First-principles data

r2SCAN on r2SCAN+rVV10 geometries predicts that a surface N atom (bonded to 5 Ti, and to Si of the adsorbate; level with the adsorbate-free surface's top heavy atom; one of 2 alike) beside reacted trisilylamine (rearranged) on TiN(100) (clean surface) (0.86 nm⁻² coverage) (remark: other products may be lower) has a net Bader charge of the nitrogen atom in the ground state of -1.92 e, a QTAIM charge of N in the presence of the core hole, including the hole's charge of -1.57 e and a spread of the N 1s initial-state shifts across like atoms (highest minus lowest) of 0.29 eV.
HSE06 hybrid DFT gives Pb_Si in alpha-quartz SiO2 (charge +1, spin 1/2, about C1 symmetry, nucleus: O with 2 Si at 1.59 to 1.64 Å, 2.49 Å from the atom with the most spin) (remark: HSE06, which gave the structure, may spread the hole too far) an isotropic hyperfine interaction with the oxygen-17 nucleus of -4.27 MHz, a ¹⁷O anisotropic hfi parameter (A∥ − a)/2 of -15.1 MHz, a C_Q(¹⁷O) of -4.87 MHz, an electric field gradient asymmetry parameter of 0.52, a local spin population from Voronoi analysis of 0.082 electrons and an integrated s spin density inside the atomic PAW sphere of 0.001 electrons.
RPBE predicts that bare C54-TiSi2(001) (remark: the thin slab distorts; the surface is metastable, as it has a lower form) has a WF of 3.66 eV.
PBEsol at r2SCAN's lattice predicts that the Mg_Al–C_Al center in α-Al2O3 in R-3c (charge 0, C1 symmetry, local vibrational mode: the 2nd highest of 3) (remark: its lab check passed, but had no case like this) has a mode frequency (harmonic) of 1351 cm-1.
r2SCAN + T-matrix and Boltzmann transport predicts that Si_Sb in AlSb (defect charge -1, concentration 1e20 cm⁻³, carrier-phonon scattering not included) (remark: this method missed its lab check on dopants that give free carriers) has a mean phonon-defect scattering rate at 0.5 THz (mass perturbation only) of 0.038 ns⁻¹, a mean phonon-defect scattering rate at 1 THz (mass perturbation only) of 0.62 ns⁻¹, a mean phonon-defect scattering rate at 1.5 THz (mass perturbation only) of 3.9 ns⁻¹, a mean phonon-defect scattering rate at 2 THz (mass perturbation only) of 15 ns⁻¹ and a mean phonon-defect scattering rate at 3 THz (mass perturbation only) of 76 ns⁻¹.
optB88-vdW//r2SCAN+rVV10 predicts that the reaction HfCp(NMe2)3 → C11H22HfN3* + H* (by C-H scission; HfCp(NMe2)3 = (cyclopentadienyl)tris(dimethylamido)hafnium) at a full inhibitor layer of acetic acid (bound by AcOH → C2H3O2* + ½ H2; 7.4 per nm²), less one molecule per cell, on clean W(110) (cell footprint 1.48 nm²) (remark: not checked against measurements) has an E_TS relative to the separated reactants of 1.83 eV, a surface reaction barrier starting from the adsorbed state of 2.50 eV and a shift of the transition-state energy by the inhibitor, inhibited less uninhibited surface, each at its best site of 4.35 eV.
ωB97M-V//ωB97X-D3(BJ) predicts that gaseous nPr (name: propyl radical) (remark: not checked against measurements) has an ionization energy without geometry relaxation of 8.24 eV and an adiabatic IP (cation undergoes rearrangement) of 7.09 eV.
r2SCAN ΔSCF on r2SCAN+rVV10 geometries predicts that a Si atom (bonded to O and 3 C) of intact adsorbed SiMe3(OH) on RuAl(110) (clean surface) (1.00 nm⁻² coverage) (remark: not checked against measurements; the hole is probably overscreened in this small cell) has a core-level Si 2p3/2 binding-energy shift (relative to Si bonded to O and 3 C in gaseous SiMe3(OH), after adding the adsorbate-free surface's work function) of -0.25 eV and a final-state (screening) part of the Si 2p3/2 shift (relative to Si bonded to O and 3 C in gaseous SiMe3(OH), after adding the adsorbate-free surface's work function) of -1.73 eV.